crystal	system	method	remark	result
bare (100)-oriented Si₀.₅Ge₀.₅ surface reconstructed into a p(2×2) pattern of tilted dimers	reaction AsH3 → AsH2* + H*, 1.22 nm² cell, gas at 10 Pa	transition-state theory on HSE06-D3(BJ)//r²SCAN+rVV10	r2SCAN+rVV10 missed its lab check on sticking probabilities; a by-product's leaving isn't counted; a lower path may exist; one random arrangement of the alloy; the product can fall back, so it assumes a further step that takes 1 s	log10 of the net rate per site in s⁻¹, ignoring competing reactions (150 °C) 4.5; log10 of the net rate per site in s⁻¹, ignoring competing reactions (250 °C) 4.4; log10 of the net rate per site in s⁻¹, ignoring competing reactions (350 °C) 3.2; log10 of the net rate per site in s⁻¹, ignoring competing reactions (450 °C) 1.2
isolated neutral Pd–Ag atom pair	lowest electronic state found, head-on collision, by centre-of-mass energy	scalar-relativistic ωB97M-V	not checked against measurements	distance of closest approach (at 1000 eV) 0.702 Å; distance of closest approach (at 3000 eV) 0.505 Å
SiO2 on the polar faces of GaN	Ga atom (bonded to 3 N at 1.87 to 1.88 Å; 2.4 Å from the defect's centre; 5.7 Å into the GaN from the interface at the Ga face (0001) of GaN) (the higher in binding energy of 2 such) at an N vacancy (charge +3; 5.9 Å into the GaN from the interface at the N face (000-1) of GaN) in a stack	r²SCAN ΔSCF on HSE06 geometries	atoms' shifts narrowly missed their lab check; one small model of the interface; not converged with the cell's size	core-level Ga 2p binding-energy shift (relative to the same atom without the defect) 1.68 eV
SiClOH adsorbed on the Si-terminated (112) surface of tetragonal WSi₂	-	rev-vdW-DF2	-	net Bader charge on the adsorbate 0.00 e; work function change on adsorption (one adsorbate per 1.24 nm²) -0.12 eV; highest harmonic wavenumber of the adsorbate 3696 cm-1
Co substituting for Ni at the Σ5 (310)[001] symmetric tilt grain boundary in CsCl-type NiAl	3.86 solute atoms per nm²	PBEsol	the solute's site lies off the boundary plane; the functionals differ on the solute's moment	magnetic moment of the Co solute 0.24 μB
transformation of H₃PO₄ plus SiCl(OH)₂(NHSiH₃) into SiH₃(NH₂) plus SiCl(OH)₂(OP(O)(OH)₂) under aqueous conditions	undissociated molecules at 1 mol/L in pure water, no explicit solvent	DLPNO-CCSD(T)/CBS//B3LYP-D4 plus ωB97M-V/SMD solvation	checked against only a few measurements	Gibbs energy of reaction at 25 °C -20.9 kJ/mol
gaseous ReF2	name: rhenium difluoride	PBE0-D3(BJ)//ωB97X-D3(BJ)	the doublet is spin-contaminated, so the true gap may differ much	electronic energy of the doublet relative to the sextet 0.84 eV
reaction cymene* → cyclo[C(C(CH3)2)CHCHC(CH3)CHCH]* + H* on Ru(10-11)	cymene: p-cymene	harmonic transition-state theory on r²SCAN+rVV10//rev-vdW-DF2	the same calculation in rev-vdW-DF2 missed its lab check on barriers	log10 of the forward rate constant in s⁻¹ (200 °C) 13.0; log10 of the forward rate constant in s⁻¹ (300 °C) 12.9; log10 of the forward rate constant in s⁻¹ (400 °C) 12.9; log10 of the backward rate constant in s⁻¹ (300 °C, per site at unit coverages) 6.7; log10 of the reaction probability per collision from the gas (300 °C) 0.0